DFT results

formula, symmetry, case, method, result, expt.
BaCrS2, P4/nmm, -3% biaxial strain in the (001) plane, r2SCAN+SOC, D(E) averaged from about 0.2 eV below to about 0.2 eV above EF 0.107 states/eV per atom; maximum local spin moment 3.589 Bohr magnetons; maximum on-site orbital magnetic moment (absolute value) 0.018 Bohr magnetons, -
triclinic Li4H16As3PC4O12, "P1, triclinic", -, HISS, CBM effective mass 0.58 m₀, -
orthorhombic Bi2Se3, Pnma, -1.5% biaxial strain in the (001) plane, evGW0@r2SCAN, theoretical lowest direct bandgap 1.512 eV, "unstrained Bi2Se3 (tetradymite, R-3m): band gap = 0.27 eV (298 K)"
tetragonal YMnFeGe2, "I-4m2, tetragonal", "+1.5% equibiaxial strain in (001), other strain components zero", r2SCAN meta-GGA, D(E) averaged from about 0.2 eV below to about 0.2 eV above EF 0.547 states/eV per atom; spin polarization around the Fermi energy -39.59 %; maximum local spin moment 3.601 Bohr magnetons, -